{"formula": "SnGe", "sg": "Pmma, No. 51", "xc": "WC", "D(E) averaged from about 0.2 eV below to about 0.2 eV above E_F [states/eV per atom]": 0.106}
{"formula": "γ''-NbNi3", "sg": "I4/mmm", "case": "+1% uniaxial strain along [110], other dimensions held", "xc": "r²SCAN", "D(E) averaged from about 0.2 eV below to about 0.2 eV above E_F [states/eV per atom]": 0.402, "mean Fermi velocity ⟨v_F⟩ [10⁵ m/s]": 4.171, "strain energy [meV/atom]": 1.373, "axial stress under uniaxial loading (tensile positive) [GPa]": 3.584}
{"formula": "Au5Sn", "sg": "R32, No. 155", "case": "uniaxially strained by +1.5% along [0001]", "xc": "GGA-PBEsol", "D(E) averaged from about 0.2 eV below to about 0.2 eV above E_F [states/eV per atom]": 0.264}
{"formula": "Rh2CuSi", "sg": "P4/mmm, No. 123", "xc": "AM05", "D(E) averaged from about 0.2 eV below to about 0.2 eV above E_F [states/eV per atom]": 0.412, "mean Fermi velocity ⟨v_F⟩ [10⁵ m/s]": 4.584}
{"formula": "In3Ga2N4As", "sg": "R3m", "case": "+0.75% uniaxial strain along [0001]", "xc": "r2SCAN+SOC", "D(E) averaged from about 0.2 eV below to about 0.2 eV above E_F [states/eV per atom]": 0.055, "strain energy [meV/atom]": 0.515, "axial stress under uniaxial loading (tensile positive) [GPa]": 1.510}
{"formula": "HfTi2Ru3", "sg": "P4/mmm, No. 123", "xc": "GGA-PBEsol", "D(E) averaged from about 0.2 eV below to about 0.2 eV above E_F [states/eV per atom]": 0.247, "Voigt–Reuss–Hill shear modulus [GPa]": 106.8, "modulus of elasticity (Hill average) [GPa]": 276.6, "elastic modulus C11 [GPa]": 418.6, "elastic modulus C12 [GPa]": 120.0, "elastic modulus C13 [GPa]": 132.5}
{"formula": "Ba2IrNiO6", "sg": "Fm-3m, No. 225", "xc": "GGA-PBEsol", "remark": "doubtful: two programs disagree under PBEsol", "D(E) averaged from about 0.2 eV below to about 0.2 eV above E_F [states/eV per atom]": 0.333}
{"formula": "C15 NbCr2", "sg": "Fd-3m", "case": "+2.4% uniaxial strain along [110], other dimensions held", "xc": "AM05", "D(E) averaged from about 0.2 eV below to about 0.2 eV above E_F [states/eV per atom]": 1.190}
{"formula": "CoCuSn4", "sg": "P4/mmm, No. 123", "xc": "HSEsol", "D(E) averaged from about 0.2 eV below to about 0.2 eV above E_F [states/eV per atom]": 0.299}
{"formula": "Sn3SiGe4", "sg": "Amm2, No. 38", "xc": "MS-PBEl", "D(E) averaged from about 0.2 eV below to about 0.2 eV above E_F [states/eV per atom]": 0.056}
{"formula": "Sn3Si5", "sg": "R3m, No. 160", "case": "in the unit cell of Ge3Si5", "xc": "MGGAC", "D(E) averaged from about 0.2 eV below to about 0.2 eV above E_F [states/eV per atom]": 0.169}
{"formula": "Pb2GeSn", "sg": "P3m1, No. 156", "case": "ε_biax = -2.4% in the (0001) plane, all other strains zero", "xc": "r2SCAN+SOC", "D(E) averaged from about 0.2 eV below to about 0.2 eV above E_F [states/eV per atom]": 0.150}
{"formula": "WPt2Cu", "sg": "P4/mmm, No. 123", "case": "(100) biaxial strain, ε = -0.75%", "xc": "GGA-PBEsol", "D(E) averaged from about 0.2 eV below to about 0.2 eV above E_F [states/eV per atom]": 0.452, "mean Fermi velocity ⟨v_F⟩ [10⁵ m/s]": 5.500, "strain energy [meV/atom]": 2.253, "avg. in-plane stress (+ = tension) [GPa]": -3.546}
{"formula": "Hf3TaC4", "sg": "Pmmm, No. 47", "xc": "r²SCAN", "D(E) averaged from about 0.2 eV below to about 0.2 eV above E_F [states/eV per atom]": 0.177}
{"formula": "Lu2NiZn", "sg": "Amm2, No. 38", "xc": "r2SCAN+rVV10", "D(E) averaged from about 0.2 eV below to about 0.2 eV above E_F [states/eV per atom]": 0.726, "mean Fermi velocity ⟨v_F⟩ [10⁵ m/s]": 3.508}
{"formula": "Ta2NbW5", "sg": "P-4m2, No. 115", "xc": "GGA-PBEsol", "D(E) averaged from about 0.2 eV below to about 0.2 eV above E_F [states/eV per atom]": 0.480, "Voigt–Reuss–Hill shear modulus [GPa]": 113.8, "modulus of elasticity (Hill average) [GPa]": 300.3, "elastic modulus C11 [GPa]": 420.4, "elastic modulus C12 [GPa]": 221.8, "elastic modulus C13 [GPa]": 188.2}
{"formula": "AlSb", "sg": "P6_3/mmc, No. 194", "case": "ε_biax = +2% in the (0001) plane, all other strains zero", "xc": "HSE", "D(E) averaged from about 0.2 eV below to about 0.2 eV above E_F [states/eV per atom]": 0.299, "mean Fermi velocity ⟨v_F⟩ [10⁵ m/s]": 8.652, "avg. in-plane stress (+ = tension) [GPa]": 2.793}
{"formula": "SrCd3O4", "sg": "Pm-3m", "case": "on the lattice of SrCa3O4", "xc": "AM05", "D(E) averaged from about 0.2 eV below to about 0.2 eV above E_F [states/eV per atom]": 0.190}
{"formula": "Ba2SbZnN", "sg": "P4/mmm, No. 123", "xc": "r²SCAN", "remark": "doubtful", "D(E) averaged from about 0.2 eV below to about 0.2 eV above E_F [states/eV per atom]": 0.574}
{"formula": "YNi2Si2", "sg": "I4/mmm", "xc": "BEEF-vdW", "D(E) averaged from about 0.2 eV below to about 0.2 eV above E_F [states/eV per atom]": 0.625}
{"formula": "CoTeI", "sg": "Pmmn", "case": "at 2 GPa", "xc": "r2SCAN+rVV10", "D(E) averaged from about 0.2 eV below to about 0.2 eV above E_F [states/eV per atom]": 0.371}
{"formula": "cubic SnP", "xc": "HSE", "D(E) averaged from about 0.2 eV below to about 0.2 eV above E_F [states/eV per atom]": 0.287, "mean Fermi velocity ⟨v_F⟩ [10⁵ m/s]": 15.35}
{"formula": "SrRuFeB2", "sg": "I-4m2, No. 119", "xc": "HISS", "D(E) averaged from about 0.2 eV below to about 0.2 eV above E_F [states/eV per atom]": 0.059, "spin polarization near the Fermi level [%]": 25.67, "max. atomic spin moment m_s [μB]": 2.186}
{"formula": "Pd2CuSn4", "sg": "R-3m, No. 166", "case": "+1.8% shear, axes [0001] and [1-100]", "xc": "r²SCAN", "D(E) averaged from about 0.2 eV below to about 0.2 eV above E_F [states/eV per atom]": 0.352, "strain energy [meV/atom]": 0.795, "shear stress τ [GPa]": 0.683}
{"formula": "HfTi2C", "sg": "Cmmm", "xc": "WC", "D(E) averaged from about 0.2 eV below to about 0.2 eV above E_F [states/eV per atom]": 0.810, "mean Fermi velocity ⟨v_F⟩ [10⁵ m/s]": 2.807}
{"formula": "CuPSe", "sg": "Pmn21", "xc": "optB88-vdW", "D(E) averaged from about 0.2 eV below to about 0.2 eV above E_F [states/eV per atom]": 0.430}
{"formula": "Cu5SnSi", "sg": "P4/mmm, No. 123", "xc": "r2SCAN+SOC", "D(E) averaged from about 0.2 eV below to about 0.2 eV above E_F [states/eV per atom]": 0.268}
{"formula": "Sr2InO4", "sg": "I4/mmm", "xc": "AM05", "D(E) averaged from about 0.2 eV below to about 0.2 eV above E_F [states/eV per atom]": 1.099}
{"formula": "Co3Ga", "sg": "Fm-3m, No. 225", "xc": "r²SCAN", "remark": "doubtful", "D(E) averaged from about 0.2 eV below to about 0.2 eV above E_F [states/eV per atom]": 0.789, "mean Fermi velocity ⟨v_F⟩ [10⁵ m/s]": 3.381, "spin polarization near the Fermi level [%]": -62.36, "max. atomic spin moment m_s [μB]": 2.106}
{"formula": "CdPdAu6", "sg": "I4/mmm, No. 139", "case": "2 GPa", "xc": "WC", "remark": "doubtful", "D(E) averaged from about 0.2 eV below to about 0.2 eV above E_F [states/eV per atom]": 0.310}
{"formula": "Ti2BC", "sg": "Amm2, No. 38", "xc": "r2SCAN+SOC", "D(E) averaged from about 0.2 eV below to about 0.2 eV above E_F [states/eV per atom]": 0.348, "mean Fermi velocity ⟨v_F⟩ [10⁵ m/s]": 4.517}
{"formula": "B4N3As", "sg": "P3m1, No. 156", "case": "(0001) biaxial strain, ε = +2.4%", "xc": "BLYP", "D(E) averaged from about 0.2 eV below to about 0.2 eV above E_F [states/eV per atom]": 0.067, "strain energy [meV/atom]": 13.63, "avg. in-plane stress (+ = tension) [GPa]": 11.02}